Simulation summary

1. ScCuAs2 (space group I4/mmm): r2SCAN real relative permittivity (n² − k²) at 633 nm 3.9, ε″(633 nm) 21